gas-phase dissociative ionization e⁻ + MeNHNH2 → NH2NHCH2⁺ + H + 2 e⁻, parent molecule: methylhydrazine / B2GP-PLYP-D3(BJ)//ωB97X-D3(BJ) (remark: this method's mean absolute error is over its lab check's limit) / thermochemical threshold at 0 K: 9.76 eV
an isolated pair of neutral Cl and Lu atoms, lowest electronic state found, relative to the separate atoms / scalar-relativistic ωB97M-V (remark: not checked against measurements) / pair interaction energy at an interatomic distance of 0.3 Å: 7075.5 eV / pair interaction energy at an interatomic distance of 0.35 Å: 4722.3 eV / pair interaction energy at an interatomic distance of 0.4 Å: 3270.7 eV / pair interaction energy at an interatomic distance of 0.45 Å: 2310.8 eV / pair interaction energy at an interatomic distance of 0.5 Å: 1652.0 eV / pair interaction energy at an interatomic distance of 0.6 Å: 895.4 eV
oxidative addition reaction RhH(CO)3 + SiH2Cl2 → RhH2(SiHCl2)(CO)3 in the gas phase / ωB97M-V//ωB97X-D3(BJ) (remark: this method missed its lab check on transition metals' reaction enthalpies) / reaction enthalpy ΔHr (298 K): -79.9 kJ mol⁻¹ / ΔG_rxn (100 °C, 1 bar): -13.6 kJ mol⁻¹ / ΔG_rxn (200 °C, 1 bar): 4.8 kJ mol⁻¹ / ΔG_rxn (300 °C, 1 bar): 23.2 kJ mol⁻¹ / ΔG_rxn (400 °C, 1 bar): 41.4 kJ mol⁻¹
CN at an sulfur site in freestanding monolayer 2H-WS2 / DFT-HSE06 (remark: such sites, shapes and spins missed their lab check) / total magnetic moment (spin only) in charge state +1: 0.0 μ_B / total magnetic moment (spin only) in charge state 0: 1 μ_B / total magnetic moment (spin only) in charge state -1: 2 μ_B
reaction Ir(C2H4)(Cp)* → Ir(C2H4)* + (Cp)* on Ir(211) / RPBE//rev-vdW-DF2 (remark: no saddle, as the path falls straight to the products; the top lies below the separated reactants or products) / proposed-path barrier height above the adsorbed initial state: -0.06 eV
bare Si(001) slab with the (2×1) reconstruction, band of the As-H stretch of AsH2 bonded to Si (2 modes per cell) at the reacting site after the step AsH3(g) → AsH2* + H* (at the two atoms of one dimer (bare Si and bare Si)), 2.4 nm² per periodic cell / rev-vdW-DF2 (remark: not checked against measurements; the product may have lower forms) / surface-normal component of the infrared intensity per cell: 4.1 km/mol
Ir(cyclo[CCHCHCHCH])(C2H4)2* → Ir(C2H4)2* + cyclo[CCHCHCHCH]* on the Al/Ir-terminated IrAl(110) surface / harmonic transition-state theory on RPBE//rev-vdW-DF2 / log10(kf/s⁻¹) at 200 °C: 8.0 / log10(kf/s⁻¹) at 300 °C: 9.0 / log10(kf/s⁻¹) at 400 °C: 9.8 / log₁₀(k_−1/s⁻¹), reverse step, per site with θ = 1 for each reacting adsorbate, T = 300 °C: 7.4
quartz (silica) (P3_221, trigonal), B–C defect pair (B_Si–C_Si), charge 0, C1 symmetry, local vibrational mode: the 3rd highest of 6 / HSE06 at r2SCAN's lattice (remark: its lab check passed, but had no case like this) / harmonic wavenumber: 1369 cm^-1
rutile germania, Si at the Ge position (Si_Ge) / DD-RSH-CAM / highest stable charge state: 2 e / lowest stable charge state: 0.00 e
Al2O3 glass, reaction Al-O + HBr → Al-Br + H-O of one molecule with one Al-O bond, a single typical 1.74 Å bond between the attacked Al (bound to 4 O) and the leaving O (bound to 3 Al, angles to the bond 114° and 116°) / rev-vdW-DF2 on r2SCAN+rVV10 geometries (remark: barely checked against measurements; a learned potential made the glass; other bonds change too; probably about 0.2 eV too low, to judge by coupled cluster on molecules; the search is unsure in glasses with a metal; the highest of 2 saddles; the attacked bond doesn't fully break; a higher saddle may lie on the way; the search may have missed a lower form) / E(TS) − E(free molecule) − E(empty glass): 2.90 eV
InGaZnO4 in the amorphous phase, Zn atom (bonded to 4 O; 3.39 Å from the defect) at an O vacancy holding one H (charge -1; as H on metal; the missing O was bonded to 3 In and 1 Zn; nearest metals Zn at 1.5 Å, Zn at 1.7 Å, Zn at 1.8 Å, Zn at 2.4 Å and Zn at 3.2 Å) / HSE06 on r2SCAN geometries (remark: such values missed their lab check; a learned potential made the glass; metals trap two of the electrons, and in HSE06 such forms are almost never as stable as charge +1; includes a lasting rearrangement of the glass) / ⁶⁷Zn NQCC (C_Q): -20.2 MHz
amorphous In-Ga-Zn oxide (In:Ga:Zn = 5:1:6), In atom (bonded to 6 O; 3.47 Å from the defect) at an O vacancy (charge +2; the missing O was bonded to 1 In and 3 Zn; nearest metals Zn at 1.8 Å, Zn at 2.4 Å, Zn at 2.5 Å, Zn at 2.9 Å and In at 3.2 Å) / DFT-r2SCAN (remark: such values missed their lab check, which had only other elements; a learned potential made the glass) / C_Q (e²qQ/h) of ¹¹⁵In: 159 MHz / electric-field-gradient (EFG) asymmetry η: 0.58
an N dangling bond (backed by two Si and one Ga) near the interface of Si3N4 on the polar faces of GaN, 1.4 Å into the amorphous Si3N4 from interface 1, the Ga face, (0001), of GaN against Si3N4 / DFT-HSE06 (remark: one site in one model; the glass itself may hold the carrier; this method missed its lab check) / (0/-1) charge transition level above the VBM of GaN: 0.60 eV / conduction band minimum of GaN minus the (0/-1) charge transition level: 2.61 eV / 0/-1 trap level above the valence band edge of amorphous Si3N4: 0.11 eV / trap level (0/-1) below EC of a-Si3N4: 4.33 eV
hexagonal tungsten carbide (P-6m2, hexagonal), Na at the W position (Na_W) / RPBE on r2SCAN geometries (remark: not checked against measurements; may not be converged with the cell's size) / E_sol(Na), μ_Na = E_bulk(Na), μ_W = E_bulk(W): 6.40 eV
oxygen vacancy with 2 incorporated hydrogen atoms near the interface of amorphous Al2O3 on amorphous InGaZnO4, 5.1 Å from interface 2 on the amorphous Al2O3 side / HISS (remark: one site in one model; includes a wider rearrangement of the stack; a lower structure may be missing; the passivant doesn't stay bonded at the defect; an unsure charge correction; not checked against measurements) / reaction energy of passivation with H2 as the atomic reservoir, EF at midgap of amorphous InGaZnO4 (negative if exothermic): -3.55 eV
Ru(0001)-p(2×2)-O (θ = 1/4, hcp sites), Br atom (bonded to H, and to Ru of the surface; donating an H bond to O) of intact adsorbed HBr, adsorbed at an areal density of 0.99/nm² / r2SCAN ΔSCF on r2SCAN+rVV10 geometries (remark: at best metastable, as a reacted form is lower) / Br 3d5/2 core-level binding energy relative to EF (calibrated against one experimental peak): 70.52 eV
Ta((CH3)3CN) adsorbed on Al-terminated Al3Ta(110) / r2SCAN+rVV10//rev-vdW-DF2 (remark: the same calculation in rev-vdW-DF2 missed its lab check) / formation energy relative to Ta(s), CH4(g), NH3(g) and H2(g): 3.49 eV
amorphous Si3N4 with 4.3 NH2 and 4.3 NH per 100 Å² of surface, tricarbonyl(trimethylenemethane)ruthenium adsorbed on a full inhibitor layer of pivalic acid (bound by tBuCOOH + NH2* → C5H9O2* + NH3; 3.4 per nm²), less one molecule per cell,, in-plane cell area 1.16 nm² / transition-state theory on optB88-vdW//r2SCAN+rVV10 (remark: not checked against measurements; one patch of a glass that a learned potential made; the slab has a lower form; with estimated vibrations) / Arrhenius E_des for intact molecular desorption at 250 °C: 0.86 eV / log10 of the first-order rate constant for molecular desorption in s⁻¹ at 150 °C: 7.3 / log10 of the first-order rate constant for molecular desorption in s⁻¹ at 250 °C: 9.3 / log10 of the first-order rate constant for molecular desorption in s⁻¹ at 350 °C: 10.6
the gas-phase reaction WO2H2 → WO2H + H / PBE0-D3(BJ) / d(W-H) to the leaving ligand in the reactant: 1.724 Å / sum of Wiberg-Mayer bond orders to the leaving ligand: 0.79 / inverse compliance constant of the breaking bond: 232 N/m / total Bader charge of the departing ligand in the reactant complex: -0.39 e / electronic dissociation energy to unrelaxed fragments: 345 kJ mol⁻¹
C at the Σ11 (332)[1-10] symmetric tilt grain boundary in bcc Mo, one solute atom per 0.93 nm² / DFT-PBEsol (remark: the same calculation in r2SCAN missed its lab check) / E_seg at the most stable segregation site, relative to an interstitial site in bulk Mo (negative if bound): -2.15 eV
ScF3(100) surface at a six-coordinate site, reaction Sc* + 3 F* + 2 Al(CH3)3(g) → Sc vacancy + ScF(CH3)2(g) + 2 AlF(CH3)2(g) at a top Sc atom (originally bonded to 6 F), 1.62 nm² slab cell / HSE06-D3(BJ)//r2SCAN+rVV10 (remark: r2SCAN+rVV10 missed its lab check on which materials etch; includes a rearrangement of the surface; the vacancy's form may be peculiar to r2SCAN+rVV10) / overall reaction energy, normalised to the number of atoms removed: 6.13 eV
N_O in amorphous In-Ga-Zn-O (In:Ga:Zn = 4:2:3), charge +1, as N bonded to an O, with O bonded to Ga at 2.04 Å, In at 2.21 Å, and N bonded to Ga at 1.91 Å, Zn at 1.93 Å / DFT-r2SCAN (remark: a learned potential made the glass) / R_O-N: 1.532 Å / wavenumber of the highest harmonic normal mode of the defect in a frozen host: 753 cm^-1 / net atomic charge of that O from Bader analysis: -0.90 e / net atomic charge of that N from Bader analysis: -0.90 e
gaseous BeI, name: beryllium monoiodide / PBE0-D3(BJ)//ωB97X-D3(BJ) (remark: not checked against measurements) / vertical ionisation energy (VIE): 8.43 eV / adiabatic IP: 8.35 eV / vertical electron affinity (VEA): 1.05 eV / adiabatic electron affinity (AEA): 1.28 eV / vertical detachment energy of the anion: 1.56 eV
Si-alloyed polar Pca2₁ ZrO2 with Si on 6.25% of cation sites, stress-free cell, one SQS of composition Zr30Si2O64, uniform +P to -P reversal, polar ↔ spacer layers / r2SCAN+rVV10 (remark: this method missed its lab check; the path passes a structure below both polar states; real films switch at far lower fields) / intrinsic coercive field from the maximum slope of the switching path, forward: 23.9 MV/cm / backward intrinsic coercive field (maximum-slope estimate from the switching path): 7.5 MV/cm
gaseous GaMe2(acac), name: (acetylacetonato)dimethylgallium / ωB97M-V without VV10//ωB97X-D3(BJ) / net dipole moment: 3.05 D
P42/nmc-phase ZrO2 with 6.25% Gd and 3.12% Ti cation substitution, compensated by vacancies on 1.56% of the O sites, σ = 0, single SQS configuration, Zr29Gd2TiO63 / DFT-HSE06 (remark: not checked against measurements; 4f levels left out) / theoretical electronic band gap (counting any defect levels): 5.40 eV
fluorinated (010)-oriented beta-phase Ga2O3, fluorine areal density 11.6×10¹⁴ cm⁻², ligand transfer F* + BBr3 → Br* + BFBr2, which hands Br to a top Ga atom (originally bonded to 3 F and 2 O), 1.37 nm² slab cell / RPBE//r2SCAN+rVV10 (remark: not checked against measurements; the ligand ends on another atom; the surface is metastable, as it has a lower form) / ΔE_rxn (separated reactants → separated products): -0.94 eV
surface step SiI3OC(CH3)(CHC(CH3)(O))* → SiI2OC(CH3)(CHC(CH3)(O))* + I* on the Co/Si-terminated CoSi(100) surface / optB88-vdW//rev-vdW-DF2 (remark: the same calculation in rev-vdW-DF2 missed its lab check) / apparent activation barrier, referenced to the gas-phase reactant: -2.59 eV
water-induced Si–O bond scission in aqueous Si(OH)F2-OSi(OH)3 (a molecular model of SiO2), associative route in pure H₂O, 3 explicit waters in addition to the reactants / r2SCAN-D4/SMD//B3LYP-D4 (remark: this method missed its lab check) / relative Gibbs energy of intermediate 3 (adduct, 25 °C, separated reactants = 0): 25.7 kJ mol⁻¹ / free energy of the Si–O bond-breaking transition state TS4 relative to the isolated reactants at 25 °C: 31.6 kJ mol⁻¹ / relative Gibbs energy of the post-reaction complex (25 °C, separated reactants as zero): 3.8 kJ mol⁻¹
gas-phase dissociative ionization e⁻ + GaCpMe2 → GaMe2 + Cp⁺ + 2 e⁻ / B2GP-PLYP-D3(BJ)//ωB97X-D3(BJ) (remark: not checked against measurements) / thermochemical threshold at 0 K: 11.24 eV
wz-AlN with a cation-site Y concentration of 33.3%, (0001) epitaxial film, +2% biaxial strain, alloy modeled by one Al32Y16N48 SQS / r2SCAN+rVV10 / mass density: 4.011 g cm⁻³ / effective frequency of polar phonons polarized perpendicular to c: 517 cm^-1 / effective polar phonon frequency along c: 419 cm^-1
aqueous [Mn(OH)(H2O)5]⁺, octahedral, sextet / B3LYP-D4/C-PCM with 12 explicit outer waters / average manganese–hydroxide bond distance: 2.114 Å / d_avg(Mn–OH₂): 2.257 Å / mean count of donated hydrogen bonds to outer-sphere water: 10.3 / average number of H-bonds accepted from outer-shell waters: 4.7